{"compound": "LiNaF2", "space_group": "Fd-3m, no. 227", "method": "an optimally tuned hybrid (PBE-based)", "calculated band gap indirectness (E_dir − E_g) from the optimally tuned hybrid [eV]": 0.00, "tuned fraction of short-range exact exchange [%]": 47.9, "Wannier function spread (tuning orbital) [Å²]": 0.58}
{"compound": "YP3O9", "space_group": "Cc, no. 9", "method": "r2SCAN0", "formation energy [eV/atom]": -2.80}
{"compound": "Na2KRb3P2", "space_group": "P-3m1, no. 164", "method": "DD-RSH-CAM with spin-orbit coupling", "calculated DD-RSH-CAM direct–fundamental gap difference E_g,dir − E_g [eV]": 0.00}
{"compound": "TaKS3", "space_group": "P63mc, no. 186", "method": "HSEsol", "net magnetic moment μ [μ_B/atom]": 0.00}
{"compound": "WMoNi2P4", "space_group": "Pmmn", "method": "DFT (r2SCAN)", "formation energy [eV/atom]": -0.57}
{"compound": "Au2ZrMg", "space_group": "Fm-3m, no. 225", "method": "DFT (PBE)", "bulk modulus B [GPa]": 116}
{"compound": "Sr5As3H", "space_group": "P63/mcm", "method": "G0W0 with the Wannier-Mott model (from r2SCAN)", "lowest G₀W₀-BSE excitation energy at Q = 0 [eV]": 1.68}
{"compound": "Cs3CoO3(O3)", "space_group": "Ima2", "method": "r2SCAN+U", "net magnetic moment μ [μ_B/atom]": 0.00}